Hf4Co7Si6 (Im-3m) / r2SCAN / Curie temperature 32 K / mean field temperature 35 K / Curie Weiss temperature 35 K / magnon bandwidth 25 meV
HfTiAu6 (#25) / r2SCAN / Curie temperature 32 K / mean field temperature 46 K / Curie Weiss temperature 46 K / magnon bandwidth 140 meV
Ni5CoSe8 (F-43m) / r2SCAN / Curie temperature 572 K / mean field temperature 655 K / Curie Weiss temperature 655 K / magnon bandwidth 244 meV
MoCr (#221) / r2SCAN / Curie temperature 502 K / mean field temperature 539 K / Curie Weiss temperature 539 K / magnon bandwidth 475 meV
Sc5Mg2Fe2 (#64) / r2SCAN / Curie temperature 149 K / mean field temperature 483 K / Curie Weiss temperature 483 K / magnon bandwidth 213 meV
Sc5Co2Ag (#140) / r2SCAN / Curie temperature 67 K / mean field temperature 88 K / Curie Weiss temperature 88 K / magnon bandwidth 126 meV
TaNi4Pt (#216) / r2SCAN / Curie temperature 53 K / mean field temperature 99 K / Curie Weiss temperature 99 K / magnon bandwidth 329 meV
Eu5SiO4Cl6 (#15) / r²SCAN+U / Curie temperature 3.9 K / mean field temperature 6.0 K / Curie Weiss temperature 5.8 K / magnon bandwidth 0.80 meV / spin wave stiffness 1.2 meV Å² / exchange stiffness 0.05 pJ/m